Calculated properties

| compound | symmetry | case | theory | remark | result |
|---|---|---|---|---|---|
| ZrTeS4 | - | Br substituting for S (next to 2 Te and 1 Zr) in a sheet, 1 in 48 | DFT-r2SCAN | - | net spin moment of the cell 1 μB; largest spin moment on one atom 0.173 μB |
| Sr4CaO5 | I4/m | Y substituting for Ca, 1 in 4 | DFT-HSE06 | doubtful: it includes the strain energy of another functional's geometry | substitution energy 0.26 eV |
| CuInSn2 | P4/mmm | (110) surface, 6.8 Å film | r2SCAN+SOC | - | work function 4.29 eV |
| HgAg₂SeI₂ | Cmc2₁ | - | evGW@r2SCAN | - | theoretical band gap 2.83 eV |
| SnV₁₂Ge₃ | Pmmm | - | OFR2 | - | density of states within about 0.4 eV of the Fermi level 1.215 states/eV per atom |
| Ti₂Si₃ | Fmmm | arsenic-for-silicon substitution (As_Si) (site 1 of 2), substitution level 1/18 | DFT-HSE06 | - | substitution energy 0.02 eV |
| InGaAl2P4 | I-4 | neutral P interstitial, 32-atom cell | DFT-HSE06 | - | theoretical widest gap near the Fermi level 0.659 eV; theoretical gap between filled and empty levels 0.000 eV |
| PdPtHfMg | F-43m | (110) surface plane, 9.1-Å-thick slab | DFT-PBEsol | - | work function 4.13 eV |
| ScPdIn5 | P4/mmm | neutral O interstitial, 28-atom cell | DFT-r2SCAN | - | density of states within about 0.4 eV of the Fermi level 0.356 states/eV per atom |
| Au₂CuLa | Cmcm | - | DFT-r2SCAN | - | density of states within about 0.4 eV of the Fermi level 0.444 states/eV per atom; shear modulus (Hill average) 25.37 GPa; Young's modulus (Hill average) 69.13 GPa; energy of mixing from LaAu3 and LaCu3 in the P63/mmc structure -30.03 meV/atom; Poisson's ratio (Hill average) 0.363; longitudinal speed of sound in a polycrystal 3.203 km/s |
| Pt2CuGa | I4/mmm | (100) surface, 6.0 Å film | DFT-HSE06 | - | density of states within about 0.2 eV of the Fermi level 0.256 states/eV per atom |
| HgSr₂Ge | Fm-3m | (110) surface plane, 13.6-Å-thick slab | SOGGA | - | work function 2.99 eV |